Crystal  Symmetry  Method  Result
Rb₃Cr₂PuSe₆  C2/m  r2SCAN+rVV10  minimum Cr–Se interatomic distance 2.61 angstrom; minimum Pu–Se interatomic distance 2.87 angstrom; minimum Rb–Se interatomic distance 3.26 angstrom
Cs2CuAs  Cmcm  r2SCAN+rVV10  minimum Cu–As interatomic distance 2.32 angstrom; minimum Cs–Cu interatomic distance 3.57 angstrom
SrPd2Ge  Pnma  r2SCAN  minimum Pd–Ge interatomic distance 2.57 angstrom; minimum Sr–Pd interatomic distance 3.02 angstrom
ScZn₂Si  P4/mmm  r2SCAN  minimum Sc–Si interatomic distance 2.76 angstrom; smallest zinc–zinc separation d_min 2.76 angstrom